Compound  Symmetry  Case  Theory  Result
monoclinic CaCrF<sub>5</sub>  C2/c  (11-2) slab, F-terminated, with F, F and Ca<sub>2</sub>Cr<sub>2</sub>F<sub>4</sub> beneath  r²SCAN+U  position of filled surface states above the valence band edge 0.63 eV; energy separation of unfilled surface states below the conduction-band bottom 0.91 eV; tensile surface stress τ averaged over in-plane directions 0.7 N/m
monoclinic CsCN<sub>3</sub>O<sub>6</sub>  P2<sub>1</sub>/c  (001) slab, terminated by O (out of NO), with N (out of NO), O, NO, O, CsC, O, N, 2 O, N, O, CsC, O, NO, O, NO, NO and O beneath  r2SCAN meta-GGA  position of filled surface states above the valence band edge 0.22 eV; tensile surface stress τ averaged over in-plane directions 0.0 N/m
monoclinic Sr<sub>5</sub>CaTe<sub>6</sub>  C2/m  (010) slab, Sr<sub>2</sub>Te<sub>2</sub>-terminated, with SrCaTe<sub>2</sub> beneath  r²SCAN+rVV10  position of filled surface states above the valence band edge 0.39 eV; tensile surface stress τ averaged over in-plane directions 0.5 N/m
monoclinic FeAlO(PO<sub>4</sub>)  P2<sub>1</sub>/c  (010) slab, O-terminated, with AlO<sub>2</sub> beneath  r²SCAN+U  position of filled surface states above the valence band edge 0.77 eV; tensile surface stress τ averaged over in-plane directions 0.1 N/m
orthorhombic Ta<sub>3</sub>O<sub>7</sub>F  Cmmm  (100) slab, terminated by 2 O, with Ta<sub>3</sub>O<sub>3</sub>F beneath  r2SCAN meta-GGA  position of filled surface states above the valence band edge 0.47 eV; tensile surface stress τ averaged over in-plane directions 3.3 N/m
monoclinic Ba<sub>2</sub>Si<sub>3</sub>O<sub>8</sub>  P2<sub>1</sub>  (100) slab, O-terminated, with Ba beneath  r2SCAN meta-GGA  position of filled surface states above the valence band edge 0.70 eV; energy separation of unfilled surface states below the conduction-band bottom 0.14 eV; tensile surface stress τ averaged over in-plane directions 0.2 N/m
Sc2(HPO3)3  P63/m  (10-10) surface, ending in H over P  r2SCAN meta-GGA  position of filled surface states above the valence band edge 0.27 eV; energy separation of unfilled surface states below the conduction-band bottom 0.95 eV; tensile surface stress τ averaged over in-plane directions 0.0 N/m
boron subarsenide (B<sub>6</sub>As)  -  (0001) slab, terminated by 3 B, with As beneath  r2SCAN meta-GGA  position of filled surface states above the valence band edge 0.88 eV; energy separation of unfilled surface states below the conduction-band bottom 0.32 eV; tensile surface stress τ averaged over in-plane directions -2.8 N/m